{"formula": "MgY4In3", "sg": "I4/mmm, #139", "case": "(100)-oriented surface, slab thickness = 13.1 Å", "xc": "N12", "remark": "doubtful: it includes the strain energy of another functional's geometry", "surface energy σ [J m⁻²]": 1.1}
{"formula": "RbBa2TaO5", "sg": "Immm, #71", "case": "(100)-oriented surface, slab thickness = 6.1 Å", "xc": "r²SCAN", "surface energy σ [J m⁻²]": 0.8}
{"formula": "Pd2Si", "sg": "Fm-3m, #225", "case": "(110)-oriented surface, slab thickness = 12.0 Å", "xc": "r²SCAN", "surface energy σ [J m⁻²]": 1.2}
{"formula": "Zr2TiSi2", "sg": "P4/mbm, #127", "case": "(100)-oriented surface, slab thickness = 6.8 Å", "xc": "r²SCAN", "surface energy σ [J m⁻²]": 2.5}
{"formula": "LaSc5Zn4", "sg": "P4/mmm, #123", "case": "(101)-oriented surface, slab thickness = 9.8 Å", "xc": "PET-OMAD-S (machine-learned potential)", "surface energy σ [J m⁻²]": 1.3}
{"formula": "BiIn3Se6", "sg": "P21/m", "case": "(010) surface, 6.2 Å film", "xc": "r²SCAN", "surface energy σ [J m⁻²]": 0.5}
{"formula": "TiTa8", "sg": "I4/mmm, #139", "case": "(100)-oriented surface, slab thickness = 19.6 Å", "xc": "EAM (force field)", "surface energy σ [J m⁻²]": 2.5}
{"formula": "BaCaPt", "sg": "P4/nmm, #129", "case": "(101)-oriented surface, slab thickness = 12.2 Å", "xc": "MACE-MPA-0 (machine-learned potential)", "surface energy σ [J m⁻²]": 0.5}
{"formula": "BeAg2SnS4", "sg": "I-42m, #121", "case": "(100)-oriented surface, slab thickness = 13.1 Å", "xc": "PET-OMat-S (machine-learned potential)", "surface energy σ [J m⁻²]": 0.6}
{"formula": "CsPbBiCl6", "sg": "P312, #149", "case": "(11-20)-oriented surface, slab thickness = 3.7 Å", "xc": "r²SCAN", "surface energy σ [J m⁻²]": 0.2}
{"formula": "Sc5RhAu4", "sg": "P4/mmm, #123", "case": "(110)-oriented surface, slab thickness = 7.0 Å", "xc": "r²SCAN", "surface energy σ [J m⁻²]": 1.2}
{"formula": "Al5P2Sb3", "sg": "I-4m2", "case": "(100) surface, 8.3 Å film", "xc": "LDA", "remark": "doubtful: it includes the strain energy of another functional's geometry", "surface energy σ [J m⁻²]": 0.7}